Simulation summary

## InGaZnO4 in a low-density amorphous state at 4.75 g/cm³, In atom (bonded to 6 O at 2.10 to 2.42 Å), pristine, quenched model 1
r2SCAN with semicore states results
remark: such values missed their lab check, which had only other elements; a learned potential made the glass
QCC C_Q for In-115: 215 MHz